Computed values

Task: estimate the MEAM (force field) result for MnFeCo [P3m1].
Answer: V/N 11.7 Å^3/atom

Q: What does PBE+U give for Fe1 Mg3 O8 Si2 [Pmc2₁]?
A: The V/N is 10.9 Å^3/atom.

Task: estimate the r2SCAN meta-GGA result for Ge2 N8 Si3 Zr1 [C2].
Answer: V/N 11.0 Å^3/atom

Task: estimate the optB88-vdW result for the lead hafnium niobium oxide Pb₂HfNbO₆ [P4/mmm].
Answer: V/N 13.9 Å^3/atom

Q: What does PET-OMat-S (machine-learned potential) give for the indium aluminum nitride InAlN₂ [P3m1] (+1.5% biaxial strain parallel to (0001))?
A: The V/N is 13.5 Å^3/atom.

Q: What does GFN1-xTB (tight binding) give for In3AlN4 [Pc]?
A: The V/N is 16.0 Å^3/atom.

Q: What does DFT (PBEsol) give for C2 Si1 Ti1 [P3m1]?
A: The V/N is 11.6 Å^3/atom.

Q: What does DFT (PBEsol) give for the hafnium niobium titanium silicide HfNbTi₂Si₄ [Pmmm] (-2% biaxial strain parallel to (001))?
A: The V/N is 14.9 Å^3/atom.